Crystal, System, Method, Remark, Result
pyrrole adsorbed on bare Ir(111), molecularly adsorbed at 0.98 per nm², r2SCAN+rVV10, -, net Bader charge on the adsorbate -0.01 e; work function change on adsorption -1.59 eV
atomic H adsorbed on Ru(0001) precovered with 1.3 C6H6 per nm², 1.59 nm² cell, rev-vdW-DF2, -, net Bader charge on the adsorbate -0.27 e; work function change on adsorption -0.04 eV; highest harmonic wavenumber of the adsorbate 1101 cm-1
"MgCp2 adsorbed on bare Ge(100), with buckled dimers (p(2×2))", molecularly adsorbed at 0.78 per nm², r2SCAN+rVV10, "partly dissociated, with a bond stretched by over 18%", net Bader charge on the adsorbate 0.29 e; vacuum level shift on adsorption -0.50 eV
"SiHCl3 adsorbed on bare θ-TaN(0001), ending in Ta", molecularly adsorbed at 1.12 per nm², r2SCAN+rVV10, "the surface is metastable, as it has a lower form; at best metastable, as a reacted form is lower in r2SCAN+rVV10", net Bader charge on the adsorbate -0.20 e; work function change on adsorption -1.49 eV
Mo(CH3NCH2)(N(CH3)2) adsorbed on Mo/N-terminated β-Mo2N(001), -, rev-vdW-DF2, -, net Bader charge on the adsorbate -0.40 e; work function change on adsorption (one adsorbate per 1.08 nm²) -0.85 eV; highest harmonic wavenumber of the adsorbate 3045 cm-1
W(NtBu)2(NMe2)2 adsorbed on bare Cu(111), molecularly adsorbed at 0.67 per nm², r2SCAN+rVV10, -, net Bader charge on the adsorbate -0.07 e; work function change on adsorption -1.63 eV
"CO2 on hydroxyl-covered monoclinic HfO2 (-111) with μ1-OH, bridging OH and H2O densities of 2.3, 2.3 and 2.3 nm⁻², respectively", molecularly adsorbed at 0.76 per nm², r2SCAN+rVV10, -, net Bader charge on the adsorbate -0.23 e; vacuum level shift on adsorption 0.41 eV
"HfCp(NMe2)3 adsorbed on Si(100)-(2×1), with one H on each dimer atom", molecularly adsorbed at 0.85 per nm², r2SCAN+rVV10, -, net Bader charge on the adsorbate 0.01 e; vacuum level shift on adsorption -0.26 eV
CH3NC(CH3)(O)NCH3 on Ni(111), -, rev-vdW-DF2, -, net Bader charge on the adsorbate -1.02 e; work function change on adsorption (one adsorbate per 0.85 nm²) -1.20 eV; highest harmonic wavenumber of the adsorbate 3051 cm-1
atomic Rh adsorbed on Rh(211) precovered with 7.5 O per nm², 1.07 nm² cell, rev-vdW-DF2, -, net Bader charge on the adsorbate 0.34 e; work function change on adsorption 0.06 eV; highest harmonic wavenumber of the adsorbate 236 cm-1
SiMe3(NHSiMe3) adsorbed on bare anatase TiO2(101), molecularly adsorbed at 0.52 per nm², r2SCAN+rVV10, -, net Bader charge on the adsorbate 0.12 e; vacuum level shift on adsorption -0.63 eV
"adsorbed SiH3 on CoSi(100) (mixed Co/Si termination, Co precoverage 20.5 nm⁻²)", supercell area of 1.17 nm², rev-vdW-DF2, an adsorbed state may be short-lived, net Bader charge on the adsorbate -0.07 e; work function change on adsorption -0.06 eV; highest harmonic wavenumber of the adsorbate 2121 cm-1